DFT results

r2SCAN-L gives a neutral Cu monovacancy (V_Cu) (site 2 of 2) in AuCu6Ga intermetallic (space group P-6m2, No. 187) (simulation box of 24 atoms) a density of electronic states g(E) within roughly 0.4 eV on either side of the Fermi level of 0.286 states/eV per atom.
TM predicts that the zirconium titanium nickel silicide ZrTi2NiSi4 (space group Pm, No. 6) (remark: doubtful: the average over energy may be far from the value at the Fermi level itself, and can even change the other way) has a density of electronic states g(E) within roughly 0.4 eV on either side of the Fermi level of 0.581 states/eV per atom.
DFT (PBEsol) gives Ni replacing Cu (Ni_Cu) (next to 8 Cu and 4 Ga) in AuCu5Ga2 intermetallic (space group I4/mmm, No. 139) (1/20 substitution) a density of electronic states g(E) within roughly 0.4 eV on either side of the Fermi level of 0.320 states/eV per atom.
r2SCAN+rVV10 predicts that GeIn4SnTe8 (space group P2/m, No. 10) has a density of electronic states g(E) within roughly 0.4 eV on either side of the Fermi level of 0.252 states/eV per atom and a GeIn2Te4–SnIn2Te4 mixing energy (R-3m endmembers as reference) of 0.582 meV/atom.
DFT (PBEsol) predicts that a neutral Cr monovacancy (V_Cr) (13-fold site) in Cr5Ir intermetallic (space group P4/mmm, No. 123) (simulation box of 24 atoms) has a density of electronic states g(E) within roughly 0.4 eV on either side of the Fermi level of 1.001 states/eV per atom, a spin polarization near the Fermi level of 5.66 % and a max. atomic spin moment m_s of 0.621 μ_B.
rev-vdW-DF2 gives Sr3Au2Sn2 intermetallic (space group C2/m, No. 12) a density of electronic states g(E) within roughly 0.4 eV on either side of the Fermi level of 0.504 states/eV per atom.
MS1 predicts that TaWS4 (space group Pmmn) has a density of electronic states g(E) within roughly 0.4 eV on either side of the Fermi level of 0.411 states/eV per atom.
hybrid DFT (HSE06) gives Fe3Pt4PdNi4 intermetallic (space group Pm, No. 6) a density of electronic states g(E) within roughly 0.4 eV on either side of the Fermi level of 0.283 states/eV per atom, a spin polarization near the Fermi level of -29.12 % and a max. atomic spin moment m_s of 3.694 μ_B.